We ran r²SCAN on hexagonal NiO (nickel(II) oxide) (P63/mmc, No. 194) and found that its density ρ is 6.85 g/cm3, its energy relative to the most stable decomposition products is 24 meV/atom and its E_coh per atom is 4.89 eV/atom. Experimentally, NiO (Fm-3m) has a density of 6.8 g/cm³ (crystallised) and a cohesive energy of 4.8 eV per atom. We ran r2SCAN+rVV10 on monoclinic VIr2O7 (P2/c, No. 13) and found that its density ρ is 8.82 g/cm3, its energy relative to the most stable decomposition products is 32 meV/atom, its E_coh per atom is 5.45 eV/atom and its density of states at the Fermi energy is 0.36 per eV per atom. We ran r2SCAN+U+rVV10 on V2WO7 (P21/c) and found that its density ρ is 6.19 g/cm3 and its energy relative to the most stable decomposition products is 52 meV/atom. In the lab, V2WO7 (monoclinic, C2) shows a density of 5.41 g/cm³ (directly measured, not X-ray). When Y4MnCoSi4 (P21/m) is calculated with r²SCAN, the density ρ is 4.94 g/cm3, the energy relative to the most stable decomposition products is 14 meV/atom, the E_coh per atom is 5.08 eV/atom and the density of states at the Fermi energy is 0.41 per eV per atom. When Cu2Se (P21/c) (no spin) is calculated with r2SCAN+rVV10, the density ρ is 6.97 g/cm3 and the E_coh per atom is 3.78 eV/atom. In experiments on Cu2Se (cubic, Fm-3m), the density is 6.749 g/cm³ (303 K). In experiments on Cu2Se (phase not stated), the cohesive energy is 3.34 eV per atom (heats of formation). We ran r²SCAN on triclinic Si3B22C4 (P1, No. 1) and found that its density ρ is 2.58 g/cm3, its energy relative to the most stable decomposition products is 52 meV/atom and its E_coh per atom is 6.28 eV/atom. When chalcopyrite lithium indium selenide is calculated with r2SCAN+rVV10, the density ρ is 4.49 g/cm3, the energy relative to the most stable decomposition products is -55 meV/atom and the E_coh per atom is 3.44 eV/atom. In the lab, LiInSe2 (orthorhombic, Pna21) shows a density of 4.47 g/cm³. When rhombohedral TiPtTe3 (R3m, No. 160) is calculated with r2SCAN+rVV10, the density ρ is 8.24 g/cm3, the E_coh per atom is 4.22 eV/atom and the density of states at the Fermi energy is 0.563 per eV per atom. We ran r2SCAN+rVV10 on monoclinic SnZrMgO4 (P21/c, No. 14) and found that its density ρ is 5.26 g/cm3. We ran r2SCAN+U on CuNi2O3 (Ama2) and found that its density ρ is 6.75 g/cm3 and its energy relative to the most stable decomposition products is 46 meV/atom. We ran r²SCAN on cubic InRhCoTi (F-43m, No. 216) and found that its density ρ is 9.03 g/cm3, its energy relative to the most stable decomposition products is 0 meV/atom, its E_coh per atom is 4.83 eV/atom and its density of states at the Fermi energy is 0.34 per eV per atom. When orthorhombic K4BN2Cl (Cmmm, No. 65) is calculated with r²SCAN, the density ρ is 2.12 g/cm3, the energy relative to the most stable decomposition products is 72 meV/atom and the E_coh per atom is 3.47 eV/atom. We ran r2SCAN+rVV10 on monoclinic SnCu3O5 (P21/c, No. 14) and found that its density ρ is 6.54 g/cm3, its energy relative to the most stable decomposition products is 51 meV/atom and its E_coh per atom is 4.48 eV/atom. When tetragonal AgGaO2 (silver gallium oxide) (I-42d, No. 122) is calculated with r2SCAN+rVV10, the density ρ is 6.52 g/cm3 and the E_coh per atom is 4.34 eV/atom. When monoclinic Mo2Si2O7 (P21/c, No. 14) is calculated with r2SCAN+U, the density ρ is 4.66 g/cm3 and the energy relative to the most stable decomposition products is 15 meV/atom. When trigonal BiSbS (P3m1, No. 156) is calculated with r2SCAN+rVV10, the density ρ is 6.93 g/cm3, the energy relative to the most stable decomposition products is 43 meV/atom, the E_coh per atom is 3.02 eV/atom and the density of states at the Fermi energy is 0.03 per eV per atom. We ran GGA-PBEsol on TiMoMnRu3Ga2 (Cmme) and found that its density ρ is 9.85 g/cm3, its energy relative to the most stable decomposition products is 54 meV/atom and its density of states at the Fermi energy is 0.55 per eV per atom. We ran r2SCAN+U on Cr3O5 (P-1) and found that its density ρ is 4.60 g/cm3 and its energy relative to the most stable decomposition products is 88 meV/atom. We ran r²SCAN on hexagonal SnCuCa (P63/mmc, No. 194) and found that its density ρ is 5.46 g/cm3, its energy relative to the most stable decomposition products is 57 meV/atom, its E_coh per atom is 3.52 eV/atom and its density of states at the Fermi energy is 0.49 per eV per atom. When Ag2CrSi (P4/nmm) is calculated with r²SCAN, the density ρ is 8.44 g/cm3, the energy relative to the most stable decomposition products is 71 meV/atom, the E_coh per atom is 3.52 eV/atom and the density of states at the Fermi energy is 0.31 per eV per atom. When trigonal In2Ca2SrN4 (P-3m1, No. 164) is calculated with r²SCAN, the density ρ is 4.85 g/cm3, the energy relative to the most stable decomposition products is 186 meV/atom, the E_coh per atom is 3.86 eV/atom and the density of states at the Fermi energy is 0.03 per eV per atom. When Mg5Be7As8 (P-42m) is calculated with r2SCAN+rVV10, the density ρ is 3.51 g/cm3, the energy relative to the most stable decomposition products is 101 meV/atom and the E_coh per atom is 3.43 eV/atom. We ran r²SCAN on monoclinic Zn3CaO4 (Cm, No. 8) and found that its density ρ is 4.78 g/cm3, its energy relative to the most stable decomposition products is 100 meV/atom and its E_coh per atom is 4.16 eV/atom. When beta-selenium(IV) oxide (Pmc21, No. 26) is calculated with r2SCAN+rVV10, the density ρ is 4.41 g/cm3, the energy relative to the most stable decomposition products is -194 meV/atom and the E_coh per atom is 3.55 eV/atom. Experimentally, SeO2 (downeyite, P42/mbc) has a density of 4.15 g/cm³. We ran r²SCAN on tetragonal AlFe3MnB4 (P42mc, No. 105) and found that its density ρ is 6.19 g/cm3, its E_coh per atom is 5.37 eV/atom and its density of states at the Fermi energy is 0.298 per eV per atom. When orthorhombic BaC2 (barium acetylide) (Cmmm, No. 65) is calculated with r²SCAN, the density ρ is 4.56 g/cm3, the energy relative to the most stable decomposition products is 142 meV/atom and the E_coh per atom is 5.75 eV/atom. Experimentally, BaC2 (tetragonal, I4/mmm) has a density of 3.895 g/cm³ (X-ray). We ran r2SCAN+U+rVV10 on monoclinic Sn2CoO2F3 (P21/c, No. 14) and found that its density ρ is 5.50 g/cm3 and its energy relative to the most stable decomposition products is 42 meV/atom. We ran r2SCAN+U on orthorhombic ZrNiO3 (Cmcm, No. 63) and found that its density ρ is 6.48 g/cm3. When rhombohedral Zn2ScGe3 (R-3m, No. 166) is calculated with r²SCAN, the density ρ is 5.52 g/cm3, the energy relative to the most stable decomposition products is 122 meV/atom, the E_coh per atom is 3.30 eV/atom and the density of states at the Fermi energy is 0.39 per eV per atom. When triclinic Zr2CO6 (P-1, No. 2) is calculated with r2SCAN+rVV10, the density ρ is 4.30 g/cm3 and the E_coh per atom is 7.00 eV/atom. We ran r2SCAN+rVV10 on rhombohedral RuAg3Cl6 (R3, No. 146) and found that its density ρ is 4.87 g/cm3, its energy relative to the most stable decomposition products is 18 meV/atom and its E_coh per atom is 3.12 eV/atom. When monoclinic AlCo4Fe (C2/m, No. 12) is calculated with r²SCAN, the density ρ is 7.72 g/cm3, the energy relative to the most stable decomposition products is 58 meV/atom, the E_coh per atom is 4.73 eV/atom and the density of states at the Fermi energy is 0.73 per eV per atom.